Calculated properties

r2SCAN + spin-orbit coupling predicts that CaCuScSeS₂ in Cmcm (remark: The undoped crystal's own electrons and holes change the coefficient by 10 μV/K or more up to 10¹⁸ per cm³ at 900 K, and the second set's often at heavier doping and lower temperature too. Those values hang on the gap, and on giving electrons and holes the same relaxation time. r2SCAN usually makes a gap too narrow. HSE06 gives these bands a gap of 1.64 eV) has an undoped electrical conductivity over relaxation time along the a axis at 600 K of 0.00081 ×10¹⁸ per Ω m s, an undoped electrical conductivity over relaxation time along the a axis at 900 K of 0.039 ×10¹⁸ per Ω m s, an intrinsic b-axis conductivity normalised by the relaxation time τ at 600 K of 9.2e-05 ×10¹⁸ per Ω m s, an intrinsic b-axis conductivity normalised by the relaxation time τ at 900 K of 0.0039 ×10¹⁸ per Ω m s, an intrinsic electrical conductivity in the c direction divided by the relaxation time at 600 K of 0.00035 ×10¹⁸ per Ω m s and an intrinsic electrical conductivity in the c direction divided by the relaxation time at 900 K of 0.017 ×10¹⁸ per Ω m s.
HSE06 + spin-orbit coupling gives Ca₄SbPO in I4mm an undoped electrical conductivity over relaxation time along the a axis at 900 K of 0.00012 ×10¹⁸ per Ω m s and an intrinsic electrical conductivity in the c direction divided by the relaxation time at 900 K of 2.4e-05 ×10¹⁸ per Ω m s.